First-principles data

Ca3CuZn2 (Pnma) by r2SCAN -> mean atoms-in-molecules (AIM) charge on Ca 1.30 e, mean atoms-in-molecules (AIM) charge on Cu -1.11 e, mean atoms-in-molecules (AIM) charge on Zn -1.40 e
monoclinic BaAs3 (No. 12) by r2SCAN+rVV10 -> mean atoms-in-molecules (AIM) charge on Ba 1.34 e, mean atoms-in-molecules (AIM) charge on As -0.45 e
monoclinic Li6MnFe(CO3)2(PO4)2 (No. 6) by r2SCAN+U -> mean atoms-in-molecules (AIM) charge on Li 0.91 e, mean atoms-in-molecules (AIM) charge on Mn 1.57 e, mean atoms-in-molecules (AIM) charge on Fe 1.51 e, mean atoms-in-molecules (AIM) charge on C 2.35 e, mean atoms-in-molecules (AIM) charge on P 3.87 e, mean atoms-in-molecules (AIM) charge on O -1.50 e
TaVBr6 (P-31m) by r2SCAN+U+rVV10 -> mean atoms-in-molecules (AIM) charge on Ta 1.98 e, mean atoms-in-molecules (AIM) charge on V 1.34 e, mean atoms-in-molecules (AIM) charge on Br -0.55 e
cubic TlRa2SbO6 (No. 225) by r2SCAN -> mean atoms-in-molecules (AIM) charge on Tl 1.67 e, mean atoms-in-molecules (AIM) charge on Ra 1.63 e, mean atoms-in-molecules (AIM) charge on Sb 3.00 e, mean atoms-in-molecules (AIM) charge on O -1.32 e
tetragonal Ba2In5Ga3 (No. 115) by r2SCAN -> mean atoms-in-molecules (AIM) charge on Ba 1.25 e, mean atoms-in-molecules (AIM) charge on In -0.26 e, mean atoms-in-molecules (AIM) charge on Ga -0.39 e
NaZnAlF6 (P-31c) by r2SCAN -> mean atoms-in-molecules (AIM) charge on Na 0.92 e, mean atoms-in-molecules (AIM) charge on Zn 1.52 e, mean atoms-in-molecules (AIM) charge on Al 2.63 e, mean atoms-in-molecules (AIM) charge on F -0.85 e
monoclinic MnCu6Zn2 (No. 12) by r2SCAN -> mean atoms-in-molecules (AIM) charge on Mn 0.60 e, mean atoms-in-molecules (AIM) charge on Cu -0.14 e, mean atoms-in-molecules (AIM) charge on Zn 0.12 e
cubic CaMn3Ga4O12 (No. 204) by r2SCAN+U -> mean atoms-in-molecules (AIM) charge on Ca 1.63 e, mean atoms-in-molecules (AIM) charge on Mn 1.85 e, mean atoms-in-molecules (AIM) charge on Ga 2.03 e, mean atoms-in-molecules (AIM) charge on O -1.27 e
monoclinic TlAg2RuBr8 (No. 10) by r2SCAN+rVV10 -> mean atoms-in-molecules (AIM) charge on Tl 1.05 e, mean atoms-in-molecules (AIM) charge on Ag 0.54 e, mean atoms-in-molecules (AIM) charge on Ru 0.89 e, mean atoms-in-molecules (AIM) charge on Br -0.38 e
cubic magnesium silicofluoride (No. 225) by r2SCAN -> mean atoms-in-molecules (AIM) charge on Mg 1.82 e, mean atoms-in-molecules (AIM) charge on Si 3.44 e, mean atoms-in-molecules (AIM) charge on F -0.88 e
tetragonal germanium(II) sulfide (No. 136) by r2SCAN -> mean atoms-in-molecules (AIM) charge on Ge 0.89 e, mean atoms-in-molecules (AIM) charge on S -0.89 e
Ca2LaInO (P4/mmm) by r2SCAN -> mean atoms-in-molecules (AIM) charge on Ca 1.31 e, mean atoms-in-molecules (AIM) charge on La 1.30 e, mean atoms-in-molecules (AIM) charge on In -2.40 e, mean atoms-in-molecules (AIM) charge on O -1.53 e
tetragonal TiPd5P (No. 123) by r2SCAN -> mean atoms-in-molecules (AIM) charge on Ti 1.59 e, mean atoms-in-molecules (AIM) charge on Pd -0.31 e, mean atoms-in-molecules (AIM) charge on P -0.02 e
tetragonal Cs2CrH5 (No. 123) by r2SCAN -> mean atoms-in-molecules (AIM) charge on Cs 0.80 e, mean atoms-in-molecules (AIM) charge on Cr 1.29 e, mean atoms-in-molecules (AIM) charge on H -0.58 e
Ti4VGa5 (P4/mmm) by r2SCAN -> mean atoms-in-molecules (AIM) charge on Ti 0.94 e, mean atoms-in-molecules (AIM) charge on V 0.67 e, mean atoms-in-molecules (AIM) charge on Ga -0.89 e
trigonal SrRhIrP2 (No. 154) by r2SCAN -> mean atoms-in-molecules (AIM) charge on Sr 1.43 e, mean atoms-in-molecules (AIM) charge on Rh -0.26 e, mean atoms-in-molecules (AIM) charge on Ir -0.58 e, mean atoms-in-molecules (AIM) charge on P -0.29 e
orthorhombic NaWSbO6 (No. 74) by r2SCAN -> mean atoms-in-molecules (AIM) charge on Na 0.92 e, mean atoms-in-molecules (AIM) charge on W 3.22 e, mean atoms-in-molecules (AIM) charge on Sb 3.15 e, mean atoms-in-molecules (AIM) charge on O -1.21 e
triclinic NpB12H12 (No. 1) by r2SCAN -> mean atoms-in-molecules (AIM) charge on Np 1.64 e, mean atoms-in-molecules (AIM) charge on B 0.49 e, mean atoms-in-molecules (AIM) charge on H -0.63 e
orthorhombic CaAuZnGa2 (No. 44) by r2SCAN -> mean atoms-in-molecules (AIM) charge on Ca 1.44 e, mean atoms-in-molecules (AIM) charge on Au -1.26 e, mean atoms-in-molecules (AIM) charge on Zn 0.11 e, mean atoms-in-molecules (AIM) charge on Ga -0.15 e
trigonal LaCoRuO6 (No. 149) by r2SCAN+U -> mean atoms-in-molecules (AIM) charge on La 2.29 e, mean atoms-in-molecules (AIM) charge on Co 1.58 e, mean atoms-in-molecules (AIM) charge on Ru 2.22 e, mean atoms-in-molecules (AIM) charge on O -1.02 e
HfAuZn2 (Cmcm) by r2SCAN -> mean atoms-in-molecules (AIM) charge on Hf 1.66 e, mean atoms-in-molecules (AIM) charge on Au -1.49 e, mean atoms-in-molecules (AIM) charge on Zn -0.09 e
orthorhombic Ba5As2OS (No. 36) by r2SCAN+rVV10 -> mean atoms-in-molecules (AIM) charge on Ba 1.34 e, mean atoms-in-molecules (AIM) charge on As -1.89 e, mean atoms-in-molecules (AIM) charge on O -1.45 e, mean atoms-in-molecules (AIM) charge on S -1.45 e
TlPaNpO6 (Imma) by r2SCAN -> mean atoms-in-molecules (AIM) charge on Tl 0.85 e, mean atoms-in-molecules (AIM) charge on Pa 3.01 e, mean atoms-in-molecules (AIM) charge on Np 2.87 e, mean atoms-in-molecules (AIM) charge on O -1.12 e
orthorhombic LiCu5F12 (No. 65) by r2SCAN -> mean atoms-in-molecules (AIM) charge on Li 0.92 e, mean atoms-in-molecules (AIM) charge on Cu 1.51 e, mean atoms-in-molecules (AIM) charge on F -0.71 e
orthorhombic AgBi2CuSe4 (No. 31) by r2SCAN+rVV10 -> mean atoms-in-molecules (AIM) charge on Ag 0.31 e, mean atoms-in-molecules (AIM) charge on Bi 1.00 e, mean atoms-in-molecules (AIM) charge on Cu 0.44 e, mean atoms-in-molecules (AIM) charge on Se -0.69 e
tetragonal TmCr2Si2 (No. 139) by r2SCAN -> mean atoms-in-molecules (AIM) charge on Tm 1.60 e, mean atoms-in-molecules (AIM) charge on Cr 0.43 e, mean atoms-in-molecules (AIM) charge on Si -1.24 e
tetragonal Hf2PtAg3 (No. 99) by r2SCAN -> mean atoms-in-molecules (AIM) charge on Hf 1.71 e, mean atoms-in-molecules (AIM) charge on Pt -1.41 e, mean atoms-in-molecules (AIM) charge on Ag -0.67 e
monoclinic Ba3ZnIn (No. 14) by r2SCAN -> mean atoms-in-molecules (AIM) charge on Ba 0.89 e, mean atoms-in-molecules (AIM) charge on Zn -1.30 e, mean atoms-in-molecules (AIM) charge on In -1.36 e
monoclinic PdAg4 (No. 12) by r2SCAN -> mean atoms-in-molecules (AIM) charge on Pd -0.23 e, mean atoms-in-molecules (AIM) charge on Ag 0.06 e
monoclinic Bi2AlS4I (No. 12) by r2SCAN+rVV10 -> mean atoms-in-molecules (AIM) charge on Bi 1.33 e, mean atoms-in-molecules (AIM) charge on Al 2.33 e, mean atoms-in-molecules (AIM) charge on S -1.12 e, mean atoms-in-molecules (AIM) charge on I -0.53 e
monoclinic Mg4Pd2Au3 (No. 12) by r2SCAN -> mean atoms-in-molecules (AIM) charge on Mg 1.60 e, mean atoms-in-molecules (AIM) charge on Pd -1.12 e, mean atoms-in-molecules (AIM) charge on Au -1.39 e